Calculated properties

[binary-encounter-Bethe (BEB) theory on G0W0 levels//ωB97X-D3(BJ)] gaseous Mo(CO)5(N2), name: pentacarbonyl(dinitrogen)molybdenum (remark: not checked against measurements): Maxwellian EII rate coefficient at kT_e = 2 eV = 9.9e-16 m³/s, Maxwellian EII rate coefficient at kT_e = 3 eV = 5.8e-15 m³/s, Maxwellian EII rate coefficient at kT_e = 5 eV = 3.1e-14 m³/s, Maxwellian EII rate coefficient at kT_e = 10 eV = 1.5e-13 m³/s